{"formula": "ZrSn6", "sg": "No. 225", "xc": "MS-PBEl", "calculated band-gap energy [eV]": 0.00}
{"formula": "ordered Sn1.5Si1.5Pb", "sg": "No. 156", "case": "biaxial ε_∥ = +1%, (10-10) plane", "xc": "DFT-PBEsol", "calculated band-gap energy [eV]": 0.00}